Q: What does r2SCAN+rVV10 give for GaN(10-10) with a 1:1 F:Ga and 1:1 H:N top-layer termination, after HF adsorption of 8.1 nm⁻² (0.99 nm² cell) (remark: a rebuilt layer, which a real surface needn't reach; from a provisional projection)?
A: The mean F-Ga ICOHP (added F bonded to 1 Ga) is -6.43 eV and the mean F-Ga bond order ICOBI (added F bonded to 1 Ga) is 0.60.